DFT results

r2SCAN gives orthorhombic SrLaMg6 [Amm2] an unscreened free-carrier plasma energy ħω_p of 3.20 eV, a smallest eigenvalue of the unscreened plasma frequency tensor of 3.11 eV, a lowest-energy plasmon of 10.18 eV, a plasmonic FOM (−Re ε/Im ε) at 633 nm of 0.90, a solar energy absorption of an opaque layer of 31 % and a fraction of daylight transmitted by a 10-nm-thick film of 36 %.